Simulation summary

- a-InGaZnO<sub>4</sub> cooled at a rate of 270 × 10¹² K/s, Ga atom (bonded to 4 O; 2.62 Å from the defect) at interstitial H (charge -1; as H on metal; nearest metals Ga at 1.7 Å, In at 2.3 Å, Ga at 2.5 Å, Ga at 2.6 Å and Zn at 3.1 Å): r2SCAN meta-GGA (remark: such values missed their lab check; a learned potential made the glass; usually not the lowest form at this charge; the sign means little, as η is near 1) quadrupole coupling C_Q of ⁷¹Ga -15.0 MHz, field-gradient asymmetry η 0.91